{"formula": "K₂CrZr₂S₆", "sg": "C2/m", "xc": "r²SCAN", "net magnetic moment μ [μ_B/atom]": 0.00}
{"formula": "YZnF₆", "sg": "Fm3̄m", "xc": "r²SCAN", "net magnetic moment μ [μ_B/atom]": 0.12}
{"formula": "Rb₄AgCd₃F₁₂", "sg": "Im3̄m", "xc": "r²SCAN", "net magnetic moment μ [μ_B/atom]": 0.00}
{"formula": "CrV₂O₆", "sg": "C2", "xc": "r2SCAN+U", "net magnetic moment μ [μ_B/atom]": 0.44}
{"formula": "K4Cu4OCl10", "sg": "C2/c", "xc": "r2SCAN+U", "net magnetic moment μ [μ_B/atom]": 0.00}
{"formula": "Fe3AuO", "sg": "Cmcm", "xc": "r²SCAN", "net magnetic moment μ [μ_B/atom]": 1.92}
{"formula": "Cs₃SrPu₂Cl₉", "sg": "P3̄m1", "xc": "r2SCAN+rVV10", "net magnetic moment μ [μ_B/atom]": 0.80}
{"formula": "MnAl₂", "sg": "P4/mmm", "xc": "r²SCAN", "net magnetic moment μ [μ_B/atom]": 0.00}
{"formula": "NaPdO(AsO4)", "sg": "C2/c", "xc": "r²SCAN", "net magnetic moment μ [μ_B/atom]": 0.00}
{"formula": "Sr4PdGa", "sg": "C2/c", "xc": "r²SCAN", "net magnetic moment μ [μ_B/atom]": 0.09}
{"formula": "La₄CoCu", "sg": "P2₁/m", "xc": "r²SCAN", "net magnetic moment μ [μ_B/atom]": 0.00}
{"formula": "La6N5", "sg": "C2/m", "xc": "r²SCAN", "net magnetic moment μ [μ_B/atom]": 0.10}